Simulation summary

Task: estimate the DFT-PBEsol result for perovskite BaTiO3 with 1 La and 1 Na both substituting for Ba per 8 formula units (lowest arrangement found, stress-free, space group Cm, pseudocubic axes a ≤ b ≤ c) (remark: the same calculation in PBEsol on the r2SCAN+rVV10 structure missed its lab check).
Answer: ion-clamped dielectric constant in the a direction 6.19, bb component of the electronic dielectric tensor 6.09 and optical-frequency dielectric constant for E ∥ c 6.09

Q: What does rev-vdW-DF2 give for the reaction AlH2* + CuI* → AlH2I* + Cu* on Al/Cu-terminated η2-CuAl(001) (axes b < c < a) (remark: the saddle is only one stage's, and another may be higher; DFT didn't follow the whole path)?
A: The length of the breaking Cu-I bond in the transition state is 3.49 Å, the Al···I distance in the TS geometry (bond making) is 2.59 Å, the imaginary frequency of the transition state (magnitude, rigid slab) is 27 1/cm, the q_ads(TS), net Bader charge is -1.25 e and the zero-point energy correction to the forward activation energy is 0.01 eV.

Task: estimate the DFT (r2SCAN) result for an H atom (neighbours In at 1.78 Å (which has 5 O); nearest O at 2.63 and 2.71 Å) at an O vacancy holding one H (charge -1; as H on metal; the missing O was bonded to 4 In; nearest metals In at 1.7 Å, In at 1.9 Å, In at 2.6 Å, In at 2.6 Å and In at 4.0 Å) in a-In–Ga–Zn–O with cation ratio In:Ga:Zn = 10:1:1 (remark: such values missed their lab check, which had only other elements; a learned potential made the glass; it may ionize in a larger cell; metals trap two of the electrons, and in HSE06 such forms are almost never as stable as charge +1).
Answer: NQCC C_Q for ²H 0.050 MHz and quadrupolar asymmetry parameter ηQ 0.09

Task: estimate the LAK on r²SCAN geometries result for InGaZnO4 (R3m) with [Sb_Ga] = 7.7×10²⁰ cm⁻³ (6.25% of all Ga sites) (crystal with Ga and Zn in separate layers, periodic array of neutral dopants, at the undoped r2SCAN lattice, site symmetry 3m, no spin-orbit coupling) (remark: not checked against measurements; another form is close in energy, and other methods may prefer it; one dopant per cell can't show mixed charge states).
Answer: no. of free carriers per dopant (host conduction or valence band) 0.00

Q: What does PBEsol ΔSCF on r²SCAN+rVV10 geometries give for a C atom (bonded to 2 F and C, and to W of the surface; one of 2 alike) of intact adsorbed hexafluorobutadiene on adsorbate-free W (110) facet (coverage 0.88 per nm²) (remark: not checked against measurements; at best metastable, as a reacted form is lower)?
A: The C 1s CLS (reference: C bonded to 2 F and C in C4F6 gas, adsorbate-free surface WF added) is -3.58 eV.

Task: estimate the RPBE on rescaled PBEsol geometries result for adsorbed atomic O on the (110) surface of RuAl (Pm-3m) (unreconstructed, with the step along [1-11], on the vicinal (5 4 -1) surface with terraces 10.9 Å wide, one O per 10.3 Å of step) (remark: the same calculation in r2SCAN+rVV10 missed its lab check).
Answer: step binding energy (most stable step site vs. most stable terrace site, positive if the step is favored) 0.15 eV, change in step energy per unit length on moving O from the terrace to the step -14 meV/Å, log₁₀(θ_step/θ_terrace) for the most favorable step and terrace sites in the dilute Boltzmann limit at 25 °C 2.5, log₁₀(θ_step/θ_terrace) for the most favorable step and terrace sites in the dilute Boltzmann limit at 200 °C 1.6 and log₁₀(θ_step/θ_terrace) for the most favorable step and terrace sites in the dilute Boltzmann limit at 400 °C 1.1

Q: What does optB88-vdW//rev-vdW-DF2 give for the surface reaction SiH(CH3)3_ads → Si(CH3)3_ads + H_ads on Mo(110) with 2.9 × 10¹⁴ cm⁻² of preadsorbed (CH3)3CN (1.75 nm² cell) (remark: the same calculation in rev-vdW-DF2 missed its lab check on clean surfaces' barriers; the saddle is mainly another motion than the bond's breaking)?
A: The transition-state energy relative to the adsorbed reactant is 0.64 eV.

Q: What does HSE06-D3(BJ)//r²SCAN+rVV10 give for the reaction O-H* + O-AlMe2* → (O)2AlMe* + CH4 (later ligand exchange; following O-H* + AlMe3 → O-AlMe2* + CH4; the grafted Al is bonded to one O and one OH of the surface) on hydroxyl-covered (0001) face of hexagonal La2O3 with an areal density of 10.0 OH nm⁻² (1.20 nm² cell) (remark: not checked against measurements; may be largely strain; other bonds change too)?
A: The overall reaction energy, products separated is 0.18 eV, the surface reaction energy excluding product desorption is -0.08 eV and the energy required to desorb the gaseous product is 0.26 eV.

Task: estimate the HSE06//r²SCAN+rVV10 result for the reaction 1/2 Cl2(g) → Cl(surface) on Cl-adsorbed GaN(10-10) (θ = 8.1 Cl/nm², initially adsorbate-free surface) (0.99 nm² cell) (remark: not checked against measurements; a rebuilt layer, which a real surface needn't reach).
Answer: coverage-averaged reaction energy, 0 → this coverage -1.43 eV and avg. reaction energy, initial coverage 6.1 nm⁻², final coverage as stated -1.61 eV

Task: estimate the harmonic transition-state theory on rev-vdW-DF2 result for the reaction cyclo[CH(CH3)CH2CH2CH2CH2]* → cyclo[C(CH3)CH2CH2CH2CH2]* + H* on Al-terminated D023-ZrAl3(110) (remark: this method missed its lab check on barriers).
Answer: base-10 logarithm of the forward reaction rate constant in s⁻¹ at 200 °C -1.3, base-10 logarithm of the forward reaction rate constant in s⁻¹ at 300 °C 1.0, base-10 logarithm of the forward reaction rate constant in s⁻¹ at 400 °C 2.7, log10 of the reverse rate constant in s⁻¹ at 300 °C, per site at unit coverages 3.0 and base-10 logarithm of the reactive sticking coefficient at 300 °C -11.0

Q: What does rev-vdW-DF2 give for HF adsorbed on Rh(111) precovered with 11.9 F per nm² (1.01 nm² cell) (remark: an adsorbed state may be short-lived)?
A: The shortest adsorbate-to-substrate F–Rh bond distance is 2.11 Å and the internal F-H bond length of the adsorbate is 1.05 Å.

Q: What does r²SCAN on r²SCAN+rVV10 geometries give for γ-InSe (R3m) doped with Zn on 6.25% of the In sites (1.1×10²¹ cm⁻³) (bulk layered crystal, periodic array of neutral dopants, site beside 3 Se and 1 In (in its layer's lower half, along z), at the undoped r2SCAN+rVV10 lattice, site symmetry 3m, no spin-orbit coupling) (remark: not checked against measurements; another form is close in energy, and other methods may prefer it)?
A: The Zn character at the bottom of the conduction band is 1.1 % and the difference in conduction band edge energy between spin channels (minority minus majority) is 0.005 eV.

Q: What does PBE0-D3(BJ)//ωB97X-D3(BJ) give for the gas-phase ion-pair formation e⁻ + MnCp(CO)(SMe2) → Mn(CO)(SMe2)⁺ + Cp⁻ + e⁻ (remark: not checked against measurements)?
A: The reaction threshold energy from thermochemistry at 0 K is 7.02 eV.

Q: What does ωB97M-V//r²SCAN+rVV10 give for the reaction O-GaEt2* + O → O-GaEt(CH2CH2)* + OH (hydrogen abstraction by a radical; following O-H* + GaEt3 → O-GaEt2* + C2H6; the grafted Ga is bonded to one O and one OH of the surface) on OH-terminated β-Ga2O3(010) with 5.8 terminal OH/nm² plus 5.8 bridging OH/nm² (1.37 nm² cell) (remark: not checked against measurements)?
A: The reaction energy ΔE, separated reactants → separated products is -0.37 eV.

Q: What does DFT (r2SCAN) give for N_i in tantalum (Im-3m) (most stable site, N next to 6 Ta) (remark: rough, from a coarse k-mesh)?
A: The defect relaxation volume is 6.9 Å^3.

Task: estimate the HISS result for an O vacancy near the interface of monoclinic ZrO2(001) on amorphous SiO2 (4.6 Å into the amorphous SiO2 from interface 2, at a site bonded to 2 Si) (remark: one site in one model; a metastable level in HSE06; the same calculation in HSE06 missed its lab check).
Answer: thermodynamic transition level ε(+1/0) referenced to the valence band maximum of monoclinic ZrO2 2.09 eV